At the rev-vdW-DF2 level, La2GeI2 in R-3m, rhombohedral shows a density of 5.41 g/cm³ and a decomposition energy (negative if stable) of -10 meV per atom.